Within ωB97M-V//ωB97X-D3(BJ), the gas-phase dissociation SnMeEt⁻ → SnEt + CH3⁻ (remark: not checked against measurements) is found to have a dissociation energy at 0 K of 3.08 eV.

anion dissociation (AsH2Br⁻ → AsHBr⁻ + H, gas phase) was studied in ωB97M-V//ωB97X-D3(BJ) (remark: not checked against measurements), where its dissociation energy at 0 K equals 2.40 eV.

As(SH)2⁺ formation via neutral loss of SH from As(SH)3⁺ in the gas phase was studied in ωB97M-V//ωB97X-D3(BJ) (remark: not checked against measurements), where its dissociation energy at 0 K equals 1.08 eV.

Within ωB97M-V//ωB97X-D3(BJ), the gas-phase dissociation c-C4F7⁺ → c-C4F6⁺ + F (parent molecule: heptafluorocyclobutyl radical) (remark: not checked against measurements) is found to have a dissociation energy at 0 K of 3.17 eV.

Within ωB97M-V//ωB97X-D3(BJ), the gas-phase dissociation ZrCl2(NMe2)⁻ → ZrCl2⁻ + NMe2 (remark: not checked against measurements) is found to have a dissociation energy at 0 K of 3.36 eV.

the gas-phase dissociation Ru(C2H4)(CO)⁺ → Ru(CO) + C2H4⁺ was studied in ωB97M-V//ωB97X-D3(BJ) (remark: not checked against measurements; unsure, as CCSD(T) disagrees), where its dissociation energy at 0 K equals 4.74 eV.

the gas-phase dissociation Si(NMe2)3(NEtMe)⁺ → Si(NMe2)3 + NEtMe⁺ (rearranged) was studied in ωB97M-V//ωB97X-D3(BJ) (remark: not checked against measurements), where its dissociation energy at 0 K equals 2.25 eV.

the gas-phase dissociation AsO2Br⁻ → AsOBr + O⁻ was studied in ωB97M-V//ωB97X-D3(BJ) (remark: not checked against measurements), where its dissociation energy at 0 K equals 4.34 eV.

Within ωB97M-V//ωB97X-D3(BJ), the gas-phase dissociation SbH2Et⁺ → SbH2⁺ + C2H5 (remark: not checked against measurements) is found to have a dissociation energy at 0 K of 2.37 eV.

Co(CO)(NO)(PF3)⁻(g) → Co(CO)(PF3)⁻(g) + NO(g) was studied in ωB97M-V//ωB97X-D3(BJ) (remark: not checked against measurements; spin-contaminated; a ground state's spin is unsure), where its dissociation energy at 0 K equals 2.61 eV.

Within ωB97M-V//ωB97X-D3(BJ), the gas-phase dissociation iPr-fmd⁺ (rearranged) → CH3CHNCHNCH(CH3)2 + CH3⁺ (parent molecule: the neutral radical of the N,N'-diisopropylformamidinato ligand) (remark: not checked against measurements) is found to have a dissociation energy at 0 K of 5.23 eV.

Within ωB97M-V//ωB97X-D3(BJ), loss of F⁻ from gaseous ZrHF⁻ to give ZrH (remark: not checked against measurements; a ground state's spin is unsure) is found to have a dissociation energy at 0 K of 4.30 eV.

Within ωB97M-V//ωB97X-D3(BJ), the gas-phase dissociation BH2Et⁺ → BHEt⁺ + H (remark: not checked against measurements) is found to have a dissociation energy at 0 K of 1.06 eV.

cleavage of free H3PO3⁺ into PO(OH)2 and H with the charge retained on the H fragment (parent molecule: phosphonic acid) was studied in ωB97M-V//ωB97X-D3(BJ) (remark: not checked against measurements), where its dissociation energy at 0 K equals 6.76 eV.

Within ωB97M-V//ωB97X-D3(BJ), the gas-phase dissociation IrCp(C4H6)⁺ → Ir(C4H6)⁺ + Cp (ligand: butadiene) (remark: not checked against measurements) is found to have a dissociation energy at 0 K of 4.92 eV.

Within ωB97M-V//ωB97X-D3(BJ), cleavage of free XeF3⁺ into XeF2 and F with the charge retained on the F fragment (remark: not checked against measurements) is found to have a dissociation energy at 0 K of 6.81 eV.

Within ωB97M-V//ωB97X-D3(BJ), the gas-phase dissociation C6F12O⁺ → CF3CFC(O)CF(CF3)2⁺ (rearranged) + F (parent molecule: perfluoro(2-methyl-3-pentanone)) (remark: not checked against measurements) is found to have a dissociation energy at 0 K of 2.87 eV.

loss of F⁻ from gaseous TaF5⁻ to give TaF4 was studied in ωB97M-V//ωB97X-D3(BJ) (remark: not checked against measurements), where its dissociation energy at 0 K equals 3.83 eV.

the gas-phase dissociation HfCp2(NH2)2⁺ → HfCp2(NH2)⁺ + NH2 was studied in ωB97M-V//ωB97X-D3(BJ) (remark: not checked against measurements), where its dissociation energy at 0 K equals 1.76 eV.

Within ωB97M-V//ωB97X-D3(BJ), anion dissociation (SiF3Br⁻ → SiF2Br⁻ + F, gas phase) (remark: not checked against measurements) is found to have a dissociation energy at 0 K of 4.32 eV.

Within ωB97M-V//ωB97X-D3(BJ), the loss of Cl⁻ from the loosely bound SiCl2(AsH3)⁻ complex to give SiCl(AsH3) in the gas phase (remark: not checked against measurements) is found to have a dissociation energy at 0 K of 1.84 eV.

Within ωB97M-V//ωB97X-D3(BJ), SbO(OH)2⁻(g) → SbO(OH)⁻(g) + OH(g) (remark: not checked against measurements) is found to have a dissociation energy at 0 K of 3.92 eV.

Within ωB97M-V//ωB97X-D3(BJ), the gas-phase dissociation Hacnac⁺ → CH3NHC(CH2)CHC(O)CH3 + H⁺ (parent molecule: 4-methylamino-3-penten-2-one) (remark: not checked against measurements) is found to have a dissociation energy at 0 K of 9.73 eV.

Within ωB97M-V//ωB97X-D3(BJ), the gas-phase dissociation ZnH(OiPr)⁻ → ZnH⁻ + OiPr (remark: not checked against measurements; the ion is at best metastable) is found to have a dissociation energy at 0 K of 2.86 eV.